- Y2ZrP3 (I4/mmm, no. 139): HSEsol+SOC calculated electronic band gap 0.00 eV
- AuAsTe (C2/m): r²SCAN+rVV10 (remark: doubtful: it includes the strain energy of another functional's geometry) ΔH_f 0.03 eV/atom
- MgNi4P2(11-20) slab (R-3m, no. 166), 9.4-Å-thick slab: r²SCAN+rVV10 vacuum work function 4.77 eV
- Li4CuCl5 (R3m, no. 160), Br_Cl defect (site 5 of 5), 20% Br-doped: mTASK calculated largest gap near E_F 3.310 eV, calculated energy gap between occupied and unoccupied states 3.310 eV
- ordered VMo0.5W0.5O5 (P-4, no. 81): PET-OMat-S (machine-learned potential) VRH shear modulus G 20.98 GPa, Young's modulus E in the Hill approximation 53.08 GPa, highest zone-center phonon frequency of the computed cell 972.5 cm-1, ΔE_mix vs. P4/n VMoO5 and P4/n VWO5 0.722 meV/atom, isotropic Poisson ratio (VRH) 0.265, longitudinal sound speed in the polycrystalline material 3.897 km/s
- La8Ge3AsTe4 (R-3m, no. 166): DFT (LDA) mean density of states in a window of roughly ±0.4 eV centred on E_F 0.270 states/eV per atom
- Zr5Mo(1 0 1) slab (P4/mmm, no. 123), 12.7-Å-thick slab: hybrid DFT (HSE06) calculated electronic band gap 0.00 eV
- GdFeO3-type bismuth manganese trioxide: hybrid DFT (HSE06) mean density of states in a window of roughly ±0.4 eV centred on E_F 0.045 states/eV per atom, spin polarization around the Fermi energy 100 %, largest atomic spin magnetic moment 3.642 μB [observed: BiMnO3 (monoclinic perovskite, C2): ordered moment = 3.2 μB (for Mn, 20 K, neutron powder diffraction)]
- ordered HfS0.25Se0.25Te1.5 (Pm, no. 6), neutral O_i defect, supercell of 24 atoms: HSE06+D3(BJ) calculated largest gap near E_F 0.325 eV, calculated energy gap between occupied and unoccupied states 0.325 eV
- Sc2CS (P63/mmc), (11-20) surface, 6.8 Å film: r²SCAN+rVV10 electron affinity χ 3.08 eV
- Pt3Ge4 (C2/m, no. 12): DFT-PBEsol mean density of states in a window of roughly ±0.4 eV centred on E_F 0.323 states/eV per atom
- MgB4 (Pnma), (001) surface, 7.4 Å film: DFT (r2SCAN) specific surface energy 2.35 J m-2